Calculated properties

Task: estimate the optPBE-vdW result for YAgSSe [P2$_1$].
Answer: harmonic mean of the directional hole effective masses 0.546 mₑ, VRH shear modulus G 27.88 GPa, Hill-averaged Young's modulus 72.29 GPa, ν$_H$ 0.296 and polycrystalline P-wave velocity 4.220 km s⁻¹

Q: What does r2SCAN give for Ba$_2$SiTeS$_3$ [Cc] (remark: doubtful)?
A: The harmonic mean of the directional hole effective masses is 0.639 mₑ.

Q: What does MS-PBEl give for In$_2$Se$_2$S$_3$ [C2/m]?
A: The harmonic mean of the directional hole effective masses is 0.380 mₑ.

Q: What does mBEEF give for In2Al3As5 [Cm]?
A: The harmonic mean of the directional hole effective masses is 0.215 mₑ.

Q: What does EV93 give for Li4CuNCl2 [Immm] (remark: doubtful)?
A: The harmonic mean of the directional hole effective masses is 1.140 mₑ.

Task: estimate the PBEsol result for Zn2C2P3N [Cc].
Answer: harmonic mean of the directional hole effective masses 0.796 mₑ and energy relative to the composition-weighted average of ZnCN$_2$ and ZnCP$_2$ in their I$\bar{4}$2d forms 7.934 meV per atom

Task: estimate the LDA result for SbAs$_3$Se$_8$ [Cm].
Answer: harmonic mean of the directional hole effective masses 0.242 mₑ

Q: What does MS-PBEl give for KIrS$_2$ [P$\bar{3}$m1]?
A: The harmonic mean of the directional hole effective masses is 0.952 mₑ.

Q: What does r²SCAN+D3(BJ) give for In4AlN5 [Cm]?
A: The harmonic mean of the directional hole effective masses is 0.176 mₑ.

Q: What does BEEF-vdW give for FrNa$_2$Cu$_3$P$_2$ [R$\bar{3}$m]?
A: The harmonic mean of the directional hole effective masses is 0.372 mₑ.

Q: What does mBEEF give for Al$_4$NPAs$_2$ [I$\bar{4}$2m] (remark: doubtful)?
A: The harmonic mean of the directional hole effective masses is 0.393 mₑ.

Q: What does PBEsol give for CaPb$_2$SnTeS$_3$ [Pm] (remark: doubtful: the gap is so narrow that the bands may be inverted)?
A: The harmonic mean of the directional hole effective masses is 0.072 mₑ.

Q: What does r2SCAN give for Cs$_3$TaO$_4$ [I$\bar{4}$2m]?
A: The harmonic mean of the directional hole effective masses is 2.621 mₑ.

Q: What does PBEsol+D3 give for Li$_2$H$_6$S$_3$O [Cm] (remark: doubtful)?
A: The harmonic mean of the directional hole effective masses is 1.899 mₑ.

Q: What does r²SCAN+SOC give for Cs$_3$GaF$_6$ [R$\bar{3}$] (remark: doubtful)?
A: The harmonic mean of the directional hole effective masses is 5.530 mₑ.

Task: estimate the r2SCAN result for CaCdNb4O12 [C2/m] (remark: doubtful).
Answer: harmonic mean of the directional hole effective masses 1.851 mₑ

Task: estimate the TASK result for In$_2$Al$_2$PAs$_3$ [Cmm2].
Answer: harmonic mean of the directional hole effective masses 0.251 mₑ

Task: estimate the r²SCAN+D3(BJ) result for MgZnSe$_2$ [Pmn2$_1$].
Answer: harmonic mean of the directional hole effective masses 0.415 mₑ

Task: estimate the rVV10 result for Cr3CoTe4Br4 [P1].
Answer: harmonic mean of the directional hole effective masses 0.886 mₑ, max. atomic spin moment m$_s$ 3.061 Bohr magnetons and energy relative to the composition-weighted average of CoTeBr and CrTeBr in their C2/m forms 17.94 meV per atom

Q: What does r²SCAN+D3(BJ) give for a freestanding sheet of Sn$_5$S$_2$Se$_8$ [C2/m] (2 layers)?
A: The harmonic mean of the directional hole effective masses is 0.364 mₑ.

Q: What does r2SCAN give for TaNb$_3$O$_{10}$ [Pm] (remark: doubtful)?
A: The harmonic mean of the directional hole effective masses is 4.449 mₑ.

Q: What does LDA give for K$_2$CdGeO$_4$ [I$\bar{4}$] (remark: doubtful)?
A: The harmonic mean of the directional hole effective masses is 4.544 mₑ.

Q: What does PBEsol give for Al2Te2Se [I41md]?
A: The harmonic mean of the directional hole effective masses is 0.339 mₑ, the single-crystal elastic constant C11 is 59.75 GPa, the single-crystal elastic constant C12 is 12.91 GPa, the single-crystal elastic constant C13 is 5.94 GPa, the single-crystal elastic constant C33 is 31.12 GPa and the single-crystal elastic constant C44 is 12.70 GPa.

Q: What does r2SCAN give for InLaSe$_3$ [P2$_1$/m]?
A: The harmonic mean of the directional hole effective masses is 0.573 mₑ.